Calculated properties

[MS2] In3P2As [C2221] (remark: doubtful: it includes the strain energy of another functional's geometry): energy relative to the C222 order = -1.147 meV/atom
[revPBE] In2PN [P-4m2]: formation energy = 0.14 eV per atom
[GW (G0W0@PBE)] InGa2BN4 [P3m1]: calculated band gap = 1.72 eV
[DFT (r2SCAN)] PbAl2ZrO6 [R32]: formation energy = -2.85 eV per atom